Simulation summary

r2SCAN ΔSCF on r2SCAN+rVV10 geometries gives a C atom (bonded to 3 H and C; 2.1 Å above the adsorbate-free surface's top heavy atom) of intact adsorbed iPrOH on hydroxylated anatase TiO2(001) at a terminal OH coverage of 4.7 nm⁻² (θ = 0.78 nm⁻²) (remark: not checked against measurements; the real surface's full reconstruction is left out) a core-level C 1s binding-energy shift (relative to C bonded to 3 H and C in gaseous iPrOH, 1.52 Å from its heavy neighbour) of -0.06 eV, an initial-state part of the C 1s shift (relative to C bonded to 3 H and C in gaseous iPrOH, 1.52 Å from its heavy neighbour) of 1.06 eV and a final-state (screening) part of the C 1s shift (relative to C bonded to 3 H and C in gaseous iPrOH, 1.52 Å from its heavy neighbour) of -1.12 eV.